Hf4ZnGaN2 (space group P-6m2) by GGA-PBEsol → enthalpy of formation -1.18 eV atom⁻¹
NaAgTa2N4 (space group C2), ordered variant in C2 by PET-OMAD-S (machine-learned potential) → enthalpy of formation -0.71 eV atom⁻¹
SrAsP (space group Pna2_1) by GGA-PBEsol → enthalpy of formation -0.63 eV atom⁻¹
NaCaScF6 (space group P3) by r2SCAN+rVV10 (remark: doubtful: it includes the strain energy of another functional's geometry) → enthalpy of formation -4.03 eV atom⁻¹
Sr2CuNiO3Se (space group P4/nmm) by r2SCAN meta-GGA → enthalpy of formation -1.88 eV atom⁻¹
LaZnGe2 (space group P21/m) by SevenNet-0 (machine-learned potential) → enthalpy of formation -0.60 eV atom⁻¹
Ni2AuSn (space group F-43m) by r2SCAN meta-GGA → enthalpy of formation 0.08 eV atom⁻¹
CdMg3Se4 (space group Pmm2) by r2SCAN meta-GGA → enthalpy of formation -1.29 eV atom⁻¹
LaGd2SnO (space group P4/mmm) by SevenNet-0 (machine-learned potential) (remark: not the ground state) → enthalpy of formation -1.59 eV atom⁻¹
Ti2CoVSi2 (space group R3m) by vdW-DF-cx (remark: doubtful: it includes the strain energy of another functional's geometry) → enthalpy of formation -0.51 eV atom⁻¹
Hf2TiS6 (space group C2/m) by r2SCAN+D3(BJ) → enthalpy of formation -1.78 eV atom⁻¹
Hf4MoIr3 (space group I4/mmm) by PET-OMat-S (machine-learned potential) → enthalpy of formation -0.82 eV atom⁻¹